Compound & Symmetry & Case & Method & Remark & Result \\
\hline
ReMo$_2$NbS$_8$ & Pmm2, orthorhombic & sulfur-site iodine (next to 1 Mo and 2 Nb), on 1 of 16 sublattice sites & r2SCAN+D3(BJ) & - & electronic density of states near the Fermi level (within about 0.4 eV) 0.296 states/eV per atom \\
TiSi2 & P3212 & Al substituting for Ti, 1 in 9 & DFT (PBEsol) & doubtful: the average over energy may be far from the value at the Fermi level itself, and can even change the other way & electronic density of states near the Fermi level (within about 0.4 eV) 0.402 states/eV per atom \\
Mn7Fe & Fm-3m & - & DFT (PBEsol) & - & electronic density of states near the Fermi level (within about 0.4 eV) 1.404 states/eV per atom; spin polarization ratio near the Fermi energy -4.96 %; largest atomic spin magnetic moment 1.142 μ_B \\
Sr3Mg4La & P4/mmm & - & vdW-DF-cx & - & electronic density of states near the Fermi level (within about 0.4 eV) 0.902 states/eV per atom \\
TaW$_7$ & P$\bar{4}$m2 & Ti$_{Ta}$ center, 1 in 4 & r2SCAN meta-GGA & - & electronic density of states near the Fermi level (within about 0.4 eV) 0.520 states/eV per atom \\
Ca2Cu3Ga & P63/mmc & - & HSE06 hybrid DFT & - & electronic density of states near the Fermi level (within about 0.4 eV) 0.343 states/eV per atom \\
Ba$_4$Au$_5$Ge$_3$ & Cm & - & WC & - & electronic density of states near the Fermi level (within about 0.4 eV) 0.394 states/eV per atom \\
Ba2SrTaO6 & P21/c & - & r2SCAN+SOC & - & electronic density of states near the Fermi level (within about 0.4 eV) 0.988 states/eV per atom \\